## adsorbate-free Cu (111) facet, Sn atom (in C6H18N3Sn; bonded to 3 N, and to 3 Cu of the surface) of reacted Sn(NMe2)4 (split into C6H18N3Sn (on Cu) and C2H6N (on Cu)), surface coverage 0.67 nm⁻²
PBEsol ΔSCF on r²SCAN+rVV10 geometries results
remark: not checked against measurements; other products may be lower
core-level Sn 3d5/2 binding-energy shift (relative to Sn bonded to 4 N in gaseous Sn(NMe2)4, after adding the adsorbate-free surface's work function): -1.09 eV

## hydroxylated (-111) face of monoclinic-phase HfO₂ bearing 2.3 terminal and 2.3 bridging OH groups per square nanometer, Sn atom (bonded to 4 N, and to O of the surface) of intact adsorbed Sn(NMe2)4, surface coverage 0.76 nm⁻²
PBEsol ΔSCF on r²SCAN+rVV10 geometries results
remark: not checked against measurements; at best metastable, as a reacted form is lower
Sn 3d5/2 CLS relative to Sn with 4 N neighbors in gaseous Sn(N(CH3)2)4: -0.33 eV

## bixbyite-phase In₂O₃(111) after hydroxylation, with 3.4 OH/nm² in bridging positions, Sn atom (in C4H13N2OSn; bonded to O and 2 N, and to 2 O of the surface) of the adsorbed product of the step O-Sn(NMe2)3* + H2O → O-Sn(NMe2)2(OH)* + HNMe2 (earlier: Sn(NMe2)4 binds at O-H and loses NMe2 as HNMe2), surface coverage 0.56 nm⁻²
r²SCAN ΔSCF on r²SCAN+rVV10 geometries results
remark: not checked against measurements; the product may have lower forms
Sn 3d5/2 CLS relative to Sn with 4 N neighbors in gaseous Sn(N(CH3)2)4: -1.09 eV
initial-state part of the Sn 3d5/2 shift (relative to Sn bonded to 4 N in gaseous Sn(NMe2)4): -0.28 eV
final-state (screening) part of the Sn 3d5/2 shift (relative to Sn bonded to 4 N in gaseous Sn(NMe2)4): -0.81 eV

## hydroxylated α-cristobalite SiO₂(101) (single silanols, 4.9 OH/nm²), Sn atom (in C5H15N2O3Sn; bonded to O and 2 N, and to O of the surface) of the adsorbed product of the step O-SnMe(NMe2)2* + O3 → O-Sn(NMe2)2(OOOMe)* (earlier: SnMe(NMe2)3 binds at O-H and loses NMe2 as HNMe2), surface coverage 0.61 nm⁻²
HSE06 ΔSCF on r²SCAN+rVV10 geometries results
remark: not checked against measurements; the product may have lower forms
core-level Sn 3d5/2 binding-energy shift (relative to Sn bonded to 3 N and C in gaseous SnMe(NMe2)3): 1.65 eV